Simulation summary

When a Si atom (in C4H11O2Si; bonded to 2 O and C, and to O of the surface) of the adsorbed product of the step O-Si(nPr)(OMe)2* + H2O → O-Si(nPr)(OH)(OMe)* + MeOH (earlier: Si(nPr)(OMe)3 binds at O-H and loses OMe as MeOH) on α-cristobalite SiO2(101) with 4.9 single silanols per nm² (coverage 0.61 per nm²) is calculated with r²SCAN on r²SCAN+rVV10 geometries (remark: the product may have lower forms), the Bader charge of Si (ground state) is 3.09 e, the Bader charge of Si (with the core hole, counting its charge) is 2.93 e and the adsorbate's gain of Bader electrons with the core hole (which overstates the charge transfer) is 0.22.
When a surface Si atom (bonded to 3 N, and to C of the adsorbate; 0.3 Å below the adsorbate-free surface's top heavy atom) beside reacted acetylacetone (enol) (split into C5H7O2 (on N and Si) and H (on N)) on bare β-Si3N4(0001) (coverage 0.67 per nm²) is calculated with r²SCAN on r²SCAN+rVV10 geometries (remark: the surface is metastable, as it has a lower form; other products may be lower), the Bader charge of Si (ground state) is 2.96 e and the Bader charge of Si (with the core hole, counting its charge) is 2.59 e.
We ran DFT-r2SCAN on Cl_C-N_C in 4H-silicon carbide (4H polytype, charge +2, on the C site with 4 Si at 1.88 to 1.90 Å, atom: Si with 1 N at 1.78 Å, 2 C at 1.89 Å and 1 Si at 2.33 Å, 1.8 Å from the defect) and found that its Bader charge of Si (ground state) is 1.95 e and its change in the Bader charge of Si (from the perfect crystal) is -0.79 e.
We ran r²SCAN on r²SCAN+rVV10 geometries on a surface Si atom (bonded to 2 Si and Ge, and to F of the adsorbate; 2.9 Å below the adsorbate-free surface's top heavy atom) beside reacted ClF3 (split into Cl (on Si) and 3 × F (on Si)) on hydrogen-passivated Si0.5Ge0.5(100)-2×1 surface (one H on each dimer atom) (θ = 0.82 nm⁻²) (remark: one random arrangement of the alloy; other products may be lower) and found that its Bader charge of Si (ground state) is 0.73 e and its Bader charge of Si (with the core hole, counting its charge) is -0.19 e.
When a surface Si atom (bonded to 3 Si, and to Al of the adsorbate; 0.2 Å below the adsorbate-free surface's top heavy atom) beside intact adsorbed AlEt3 on clean (100) surface of silicon with p(2×2) ordering of buckled dimers (θ = 0.85 nm⁻²) is calculated with r²SCAN on r²SCAN+rVV10 geometries (remark: at best metastable, as a reacted form is lower), the Bader charge of Si (ground state) is -0.01 e and the Bader charge of Si (with the core hole, counting its charge) is -1.36 e.
We ran r²SCAN on r²SCAN+rVV10 geometries on a surface Si atom (bonded to 4 N; 2.6 Å below the surface's top heavy atom) of amorphous Si2N2O with 1.7 NH2, 3.4 OH and 3.4 NH per nm² (remark: one small patch, and a learned potential made the glass; the surface is metastable, as it has a lower form) and found that its Bader charge of Si (ground state) is 3.07 e and its Bader charge of Si (with the core hole, counting its charge) is 3.02 e.
We ran r²SCAN on r²SCAN+rVV10 geometries on a Si atom (in C3H9Si; bonded to 3 C, and to O of the surface) of reacted SiMe3Cl (split into C3H9Si (on O) and Cl (with no bond to the surface)) on Ge(100)-(2×1) with every dimer capped by one OH and one H, the OH groups aligned on one side of the row (θ = 0.78 nm⁻²) (remark: other products may be lower) and found that its Bader charge of Si (ground state) is 2.89 e, its Bader charge of Si (with the core hole, counting its charge) is 2.13 e and its adsorbate's gain of Bader electrons with the core hole (which overstates the charge transfer) is 0.22.
We ran r²SCAN on r²SCAN+rVV10 geometries on a Si atom (in Cl2HSi; bonded to H and 2 Cl, and to 2 O of the surface) of reacted SiHCl3 (split into Cl2HSi (on O and Zr) and Cl (on Zr)) on hydroxylated monoclinic ZrO2(-111) surface (4.5 bridging OH/nm²) (θ = 0.75 nm⁻²) (remark: other products may be lower) and found that its Bader charge of Si (ground state) is 2.94 e, its Bader charge of Si (with the core hole, counting its charge) is 2.43 e and its adsorbate's gain of Bader electrons with the core hole (which overstates the charge transfer) is 0.42.